First-principles data

| Formula | Symmetry | Case | Theory | Remark | Highest-frequency Γ mode without LO–TO splitting [cm-1] |
|---|---|---|---|---|---|
| RbInO<sub>2</sub> | R-3m, No. 166 | - | PBEsol | without LO-TO splitting | 462 |
| SnSi<sub>3</sub> | P3m1, No. 156 | - | SevenNet-l3i5 (machine-learned potential) | without LO-TO splitting | 404 |
| Co<sub>2</sub>HfSi<sub>2</sub> | I4/mmm, No. 139 | biaxially strained by +2% in the (110) plane | HSE06 | without LO-TO splitting | 493 |
| Ta<sub>2</sub>Cu | I4/mmm, No. 139 | with the lattice vectors of Ta<sub>2</sub>Pt | N12 | without LO-TO splitting | 171 |
| Sr<sub>2</sub>CaIn<sub>3</sub>Bi<sub>6</sub> | C2/m, No. 12 | [001], [010] shear strain component = +4.5% | PBEsol | without LO-TO splitting | 155 |
| Heusler TaNi<sub>2</sub>Al | - | +1% biaxial (001) strain at constant perpendicular cell length | EAM (force field) | without LO-TO splitting | 264 |
| davemaoite (calcium metasilicate) | Pm-3m, No. 221 | biaxially strained by +3% in the (110) plane | CHGNet 0.3.0+D3(BJ) (machine-learned potential) | without LO-TO splitting | 663 |
| PtRh<sub>2</sub>Zn | Cmmm, No. 65 | - | r2SCAN | without LO-TO splitting | 241 |